First-principles data

Calculations on S on the W site at the (112)[1-10] symmetric tilt grain boundary in C11b WSi2 (substituting on the most open W site, one solute atom per 0.82 nm²) with r2SCAN (remark: not checked against measurements; the solute relaxes over 1 Å off that site) yield an E_seg vs. substitutional solute in bulk WSi2 (E_seg < 0: segregation favored) of -2.10 eV.